Calculated properties

Calculations on a single C adatom on clean GaN(10-10) with transition-state theory on HSE06//r2SCAN+rVV10 with r2SCAN+rVV10's prefactor (remark: the same calculation in r2SCAN+rVV10 missed its lab check on barriers; the adatom is metastable, as it's lower once it enters or rearranges the surface) yield a jump rate per path in the next-easiest direction after the easiest at 25 °C of 2.2e-39 s⁻¹, a jump rate per path in the next-easiest direction after the easiest at 100 °C of 4.7e-29 s⁻¹, a jump rate per path in the next-easiest direction after the easiest at 250 °C of 3e-17 s⁻¹ and a jump rate per path in the next-easiest direction after the easiest at 400 °C of 1.1e-10 s⁻¹.